- ordered In0.8Ga0.2As0.2Sb0.8 in Imm2, orthorhombic, +2.4% biaxial strain in the (001) plane: r²SCAN lowest zone-center optical phonon frequency (negative if imaginary) 37.51 1/cm
- In2Ir2YMg in P-3m1, trigonal: PBEsol lowest zone-center optical phonon frequency (negative if imaginary) 49.65 1/cm
- Co3Mn in Pm-3m, cubic: MEAM (force field) lowest zone-center optical phonon frequency (negative if imaginary) 182.2 1/cm
- Pt3ZrS8 in P-3m1, trigonal, on the lattice of Hf3ZrS8: r²SCAN+D3(BJ) lowest zone-center optical phonon frequency (negative if imaginary) -94.88 1/cm
- In2Fe2LaB in P4/mmm, tetragonal: HSE06 lowest zone-center optical phonon frequency (negative if imaginary) 67.18 1/cm
- Pt2B in P63/mmc, hexagonal, +1.5% biaxial strain in the (0001) plane: PBEsol lowest zone-center optical phonon frequency (negative if imaginary) 23.19 1/cm
- GaZn2Ti3 in P-3m1, trigonal: PBEsol lowest zone-center optical phonon frequency (negative if imaginary) 103.4 1/cm
- MgTi5 in P-6m2, at 15 GPa: EAM (force field) lowest zone-center optical phonon frequency (negative if imaginary) 67.01 1/cm
- Ag2YCaGe2 in P-3m1, trigonal: r²SCAN lowest zone-center optical phonon frequency (negative if imaginary) -47.84 1/cm
- cubic antiperovskite Li3SH: PBEsol lowest zone-center optical phonon frequency (negative if imaginary) 195.3 1/cm, ε_∞ (isotropic average) 4.907, long-wavelength refractive index n_∞ averaged over polarisation directions 2.215, linear birefringence (e-ray index minus o-ray index) 0.000
- Sn2Se3 (tin sesquiselenide) in R-3m, rhombohedral: LDA lowest zone-center optical phonon frequency (negative if imaginary) 54.16 1/cm
- Ge3N2O3 in Cmcm, orthorhombic: PBEsol lowest zone-center optical phonon frequency (negative if imaginary) 67.88 1/cm, ε_∞ (isotropic average) 5.301, long-wavelength refractive index n_∞ averaged over polarisation directions 2.302
- ScSbSe in P4/nmm, tetragonal, +3% uniaxial strain along [001]: PBEsol lowest zone-center optical phonon frequency (negative if imaginary) 46.30 1/cm
- Cr5Ta3 in P4/mmm, tetragonal: PET-OMat-S (machine-learned potential) lowest zone-center optical phonon frequency (negative if imaginary) 58.44 1/cm
- PbSnNb10 in C2/m, monoclinic, -2.25% uniaxial strain along [100], other dimensions held: PET-OMAD-S (machine-learned potential) lowest zone-center optical phonon frequency (negative if imaginary) 71.31 1/cm
- Au5Ta in C2/m, monoclinic, at 9 GPa: r²SCAN lowest zone-center optical phonon frequency (negative if imaginary) 46.13 1/cm
- GeSn2 in P3m1, trigonal: PET-OMat-S (machine-learned potential) lowest zone-center optical phonon frequency (negative if imaginary) 24.67 1/cm
- SrH2CdO2Cl2 in P3m1, trigonal: PBEsol lowest zone-center optical phonon frequency (negative if imaginary) 41.87 1/cm, ε_∞ (isotropic average) 3.356, long-wavelength refractive index n_∞ averaged over polarisation directions 1.832, linear birefringence (e-ray index minus o-ray index) -0.054
- SrAl2S4 in I422: r²SCAN lowest zone-center optical phonon frequency (negative if imaginary) 63.30 1/cm, ε_∞ (isotropic average) 4.230, long-wavelength refractive index n_∞ averaged over polarisation directions 2.057, linear birefringence (e-ray index minus o-ray index) 0.104
- AlSc2N3 in I4/mmm, tetragonal: GAM lowest zone-center optical phonon frequency (negative if imaginary) -78.16 1/cm
- Pb4CGe3 in Amm2: PET-OMAD-S (machine-learned potential) lowest zone-center optical phonon frequency (negative if imaginary) 30.36 1/cm
- TiMnRhGe in F-43m: PET-OMat-S (machine-learned potential) lowest zone-center optical phonon frequency (negative if imaginary) 206.8 1/cm
- IrLiRb2I6 in P-3m1, trigonal, at 4 GPa: PET-OMAD-S (machine-learned potential) lowest zone-center optical phonon frequency (negative if imaginary) -29.89 1/cm
- K4H2ClBr in P2/m, monoclinic, +3% biaxial strain in the (001) plane: PBEsol lowest zone-center optical phonon frequency (negative if imaginary) 50.28 1/cm
- ordered KLiSe0.5Te0.5 in P4mm, tetragonal, +1.2% uniaxial strain along [110]: HSE06 lowest zone-center optical phonon frequency (negative if imaginary) 79.31 1/cm
- CdMg4S4Se in I-4m2, -4.5% biaxial strain in the (110) plane, other dimensions held: r²SCAN lowest zone-center optical phonon frequency (negative if imaginary) 46.01 1/cm, ε_∞ (isotropic average) 4.205, long-wavelength refractive index n_∞ averaged over polarisation directions 2.051
- anti-ThCr2Si2-type BiGd2O2, +1% uniaxial strain along [001]: HSE12 lowest zone-center optical phonon frequency (negative if imaginary) 53.24 1/cm
- AlB2N3 in Cm, monoclinic, -2% uniaxial strain along [100]: rev-vdW-DF2 lowest zone-center optical phonon frequency (negative if imaginary) 149.1 1/cm, directionally averaged lattice thermal conductivity κ_L at room temperature 183.0 W/(m K), directionally averaged lattice thermal conductivity at room temperature without isotope scattering 191.5 W/(m K)
- Al2Fe7 in P-3m1, trigonal, at 3 GPa: MEAM (force field) lowest zone-center optical phonon frequency (negative if imaginary) 108.5 1/cm
- chalcostibite copper antimony disulfide, -1.6% biaxial strain in the (001) plane: PBEsol lowest zone-center optical phonon frequency (negative if imaginary) 30.07 1/cm
- MnCuYGe2 in I-4m2, tetragonal, +0.75% uniaxial strain along [110]: r²SCAN lowest zone-center optical phonon frequency (negative if imaginary) 90.66 1/cm
- FeS (ferrous sulfide) in P4/nmm, tetragonal, -1% uniaxial strain along [100]: LDA lowest zone-center optical phonon frequency (negative if imaginary) 259.7 1/cm